- Ba2Fe2O5 (P4/mmm, No. 123): r²SCAN+U bulk over shear modulus 2.14, longitudinal sound speed 5.83 km/s, transverse sound speed 3.13 km/s, mean sound speed 3.50 km/s, Debye temperature 429 K, minimum lattice thermal conductivity 1.1 W/(m K)
- V6FeSn (Pm-3, No. 200): DFT-r2SCAN net magnetic moment 0.00 μB/atom
- Ag2Cr3NbS8 (C2, No. 5): DFT-r2SCAN electron density of states mass 0.47 m_e, effective density of conduction states at 300 K 8.1e+18 per cm³, distance to the next conduction band of its spin 0.11 eV, distance to the conduction bottom of the other spin 0.03 eV, hole mass 0.58 m_e, hole density of states mass 0.40 m_e
- Ba2Pd (Pnma, No. 62): DFT-r2SCAN mean Bader basin volume (Ba) 34.1 Å³, mean Bader basin volume (Pd) 45.6 Å³
- Hf2Zr2C3 (C2/m, No. 12): DFT-r2SCAN states at the Fermi level per eV per atom of its element (Hf 5d) 0.38, states at the Fermi level per eV per atom of its element (Zr 4d) 0.55, states at the Fermi level per eV per atom of its element (C 2p) 0.095
- YHfPd4Al2 (P-6m2, No. 187): DFT-r2SCAN width of hyperbolic range 0.00 eV, mean interband ε2 from 800 to 2500 nm 26
- Cs8Ga5H15 (Fd-3, No. 203): DFT-r2SCAN shear modulus 8.2 GPa, Young's modulus 20.2 GPa, Poisson ratio 0.22, density 3.68 g/cm³, hydrostatic bulk modulus 12.2 GPa, universal anisotropy index 0.43
- La2IrPdAs2O2 (P-4m2, No. 115), recoil-free γ-ray resonance absorption by iridium-193: DFT-r2SCAN isomer shift against Ir metal (Ir) -0.57 mm/s
- CuFe2Se4 (Fd-3m, No. 227): DFT-r2SCAN unscreened plasma energy of free electrons 2.49 eV, lowest plasmon 18.99 eV, sunlight absorbed by an opaque piece 49 %, daylight through a 10 nm film 40 %, mean interband ε2 from 800 to 2500 nm 27
- In3Ga2F9 (R-3c, No. 167): DFT-r2SCAN gap slope with pressure -82.0 meV/GPa, calculated gap slope with log volume 1.14 eV, calculated least direct gap slope with log volume 1.48 eV, hydrostatic bulk modulus 13.9 GPa
- La2InSn (Amm2, No. 38): DFT-r2SCAN shear modulus 30.3 GPa, Young's modulus 76.7 GPa, Poisson ratio 0.27, density 6.49 g/cm³, hydrostatic bulk modulus 54.4 GPa, universal anisotropy index 0.76
- Y5HfP6 (C2/m): DFT-r2SCAN (remark: metallic, and in good metals electrons carry most of the heat) bulk over shear modulus 1.40, longitudinal sound speed 6.16 km/s, transverse sound speed 3.72 km/s, mean sound speed 4.12 km/s, Debye temperature 438 K, minimum lattice thermal conductivity 0.97 W/(m K)
- HfCo2Ga3 (P6/mmm, No. 191): DFT-r2SCAN resistivity times mean free path along worst axis 48.3 ×10⁻¹⁶ Ω m²
- LaNiZnN (P4/nmm, No. 129): DFT-r2SCAN width of hyperbolic range 0.00 eV, mean interband ε2 from 800 to 2500 nm 16
- C16H6AuCuF10N2 (P1, No. 1): r²SCAN+rVV10 elastic constant (C44) 15.3 GPa, elastic constant (C55) 3.7 GPa, elastic constant (C66) 4.3 GPa, elastic constant (C14) -0.1 GPa, elastic constant (C15) 2.1 GPa, elastic constant (C16) -0.7 GPa
- Ba2FeScO5 (P21/m): r²SCAN+U hole mass (at 2° from a) 2.6 m_e, hole mass (along b) 3.8 m_e, hole mass (at 2° from the normal to the ab plane) 5.4 m_e
- Ca2Pt3CuAs4 (P-4m2, No. 115): DFT-r2SCAN mean Bader charge (Ca) 1.47 e, mean Bader charge (Pt) -0.83 e, mean Bader charge (Cu) 0.18 e, mean Bader charge (As) -0.16 e
- Ag2IrCl2F4 (P-1): DFT-r2SCAN calculated least direct gap 0.36 eV
- Ca4Mg3In2 (P-3m1, No. 164): DFT-r2SCAN permittivity at 633 nm (ε1) -7.6, permittivity at 633 nm (ε2) 13
- Y2PtAg (Fm-3m): DFT-r2SCAN calculated band gap with spin-orbit coupling 0.00 eV
- K3Mo2O7Br (P63/mmc): DFT-r2SCAN gap slope with pressure 32.6 meV/GPa, calculated gap slope with log volume -0.90 eV, calculated least direct gap slope with log volume -0.90 eV, hydrostatic bulk modulus 27.6 GPa
- Ba4Ta2WO12 (R3m, No. 160): DFT-r2SCAN electron density of states mass 1.6 m_e, effective density of conduction states at 300 K 5e+19 per cm³, distance to the next conduction band 0.11 eV, hole mass 5.3 m_e, hole density of states mass 8.2 m_e, effective density of valence states at 300 K 5.9e+20 per cm³
- Na3PtIn3O8 (R-3m, No. 166): DFT-r2SCAN electron density of states mass 0.39 m_e, effective density of conduction states at 300 K 6.1e+18 per cm³, distance to the next conduction band 1.15 eV, hole mass 3.7 m_e, hole density of states mass 9.8 m_e, effective density of valence states at 300 K 7.7e+20 per cm³
- C34H42Cl2N2 (P-1): DFT-r2SCAN r2SCAN gap without the coupling 3.66 eV